Simulation summary

We ran r²SCAN on orthorhombic O8Ta3 in Pmma and found that its elongation of the equilibrium shape is 1.22, its flatness of the equilibrium shape is 1.06, its share of the equilibrium shape on its main form of face is 50 %, its mean surface energy of the equilibrium shape is 0.724 J/m², its formation energy of a 5 nm particle is -2.777 eV per atom and its sphericity of the equilibrium shape is 0.87.